Simulation summary

Formula	Symmetry	Method	Result
Y2Sc3	I4/mmm	DFT (r2SCAN)	NN Sc–Sc separation 3.21 angstrom; closest Y–Sc contact distance 3.44 angstrom
Tl2CuS6	C2/c	r²SCAN+rVV10	NN S–S separation 1.97 angstrom; closest Cu–S contact distance 2.24 angstrom; closest Tl–S contact distance 3.05 angstrom
Ti2RhIr	P4/mmm	DFT (r2SCAN)	closest Ti–Ir contact distance 2.69 angstrom; closest Ti–Rh contact distance 2.69 angstrom
ZrPtGa5	P4/mmm	DFT (r2SCAN)	closest Pt–Ga contact distance 2.56 angstrom; NN Ga–Ga separation 2.81 angstrom; closest Zr–Ga contact distance 2.87 angstrom
Rb4AuOI	Cmcm	r²SCAN+rVV10	closest Rb–O contact distance 2.68 angstrom; closest Rb–Au contact distance 3.61 angstrom; closest Rb–I contact distance 3.62 angstrom
Zn2Ga	Pnma	DFT (r2SCAN)	closest Zn–Ga contact distance 2.45 angstrom
ZnIn2Cl4	P21/m	r²SCAN+rVV10	closest Zn–Cl contact distance 2.24 angstrom; closest In–Cl contact distance 2.99 angstrom
MgHfPt2Al2	P-3m1	DFT (r2SCAN)	closest Pt–Al contact distance 2.54 angstrom; closest Mg–Al contact distance 2.85 angstrom; closest Hf–Pt contact distance 2.92 angstrom
Mn2RhS4	Imma	DFT (r2SCAN)	closest Mn–S contact distance 2.37 angstrom; closest Rh–S contact distance 2.38 angstrom
C10H16Cl2N4O3	P-1	r²SCAN+rVV10	closest C–Cl contact distance 1.74 angstrom
Zr3TaGa2	Fmm2	DFT (r2SCAN)	NN Ga–Ga separation 2.66 angstrom; closest Ta–Ga contact distance 2.80 angstrom; closest Zr–Ga contact distance 2.82 angstrom
Mg8Pd2Sn	Imm2	DFT (r2SCAN)	closest Mg–Pd contact distance 2.70 angstrom; closest Mg–Sn contact distance 2.87 angstrom
Rb2PtSeS	Imm2	r²SCAN+rVV10	closest Pt–S contact distance 2.39 angstrom; closest Pt–Se contact distance 2.48 angstrom; closest Rb–S contact distance 3.36 angstrom
Pd8Pt2Ga	C2/m	DFT (r2SCAN)	closest Pd–Ga contact distance 2.69 angstrom; NN Pd–Pd separation 2.69 angstrom; NN Pt–Pt separation 2.75 angstrom
Ba5Au3	P63/mcm	DFT (r2SCAN)	closest Ba–Au contact distance 3.34 angstrom
Y2Pt4AgGa3	P-4m2	DFT (r2SCAN)	closest Pt–Ga contact distance 2.43 angstrom; closest Pt–Ag contact distance 2.72 angstrom; closest Y–Pt contact distance 3.03 angstrom
TiNbZn6	P4/mmm	DFT (r2SCAN)	closest Ti–Zn contact distance 2.75 angstrom; NN Zn–Zn separation 2.75 angstrom; closest Nb–Zn contact distance 2.76 angstrom
Cr8Co	I4/mmm	DFT (r2SCAN)	closest Cr–Co contact distance 2.52 angstrom; NN Cr–Cr separation 2.53 angstrom
Zr3Cu4Zn4	Immm	DFT (r2SCAN)	closest Cu–Zn contact distance 2.47 angstrom; closest Zr–Cu contact distance 2.87 angstrom
PaHCl2	P63/mmc	r²SCAN+rVV10	closest Pa–H contact distance 2.19 angstrom; closest Pa–Cl contact distance 2.89 angstrom
HgFeF6	P-1	r²SCAN+U	closest Fe–F contact distance 1.78 angstrom; closest Hg–F contact distance 2.07 angstrom
NiCr2TiO6	R3	r²SCAN+U	closest Ti–O contact distance 1.89 angstrom; closest Cr–O contact distance 1.96 angstrom; closest Ni–O contact distance 2.01 angstrom
ScAsO3	R3m	DFT (r2SCAN)	closest As–O contact distance 1.81 angstrom; closest Sc–O contact distance 2.02 angstrom
Sr4RhBi	C2/c	DFT (r2SCAN)	closest Sr–Rh contact distance 3.07 angstrom; closest Sr–Bi contact distance 3.47 angstrom
Y6MgIn5	Cmmm	DFT (r2SCAN)	closest Y–In contact distance 3.18 angstrom; closest Y–Mg contact distance 3.27 angstrom
Li3Pd4Ga2	P-3m1	DFT (r2SCAN)	closest Li–Pd contact distance 2.56 angstrom; closest Pd–Ga contact distance 2.57 angstrom; NN Li–Li separation 2.58 angstrom
Mn2Te3	P63/mcm	DFT (r2SCAN)	closest Mn–Te contact distance 2.82 angstrom
Fe2AuCl6	C2	r²SCAN+U+rVV10	closest Fe–Cl contact distance 2.15 angstrom; closest Au–Cl contact distance 2.29 angstrom
YNbPt2Sn2	Pmn21	DFT (r2SCAN)	closest Nb–Pt contact distance 2.56 angstrom; closest Pt–Sn contact distance 2.67 angstrom; closest Y–Pt contact distance 2.83 angstrom
Li4Ca3Sn2N6	C2/m	DFT (r2SCAN)	closest Li–N contact distance 1.92 angstrom; closest Sn–N contact distance 2.02 angstrom; closest Ca–N contact distance 2.43 angstrom
YGaI4	C2/m	r²SCAN+rVV10	closest Y–I contact distance 2.97 angstrom; closest Ga–I contact distance 3.20 angstrom
Ba3Pd6Sb2As	P-3m1	r²SCAN+rVV10	closest Pd–As contact distance 2.39 angstrom; closest Pd–Sb contact distance 2.63 angstrom; closest Ba–Pd contact distance 3.27 angstrom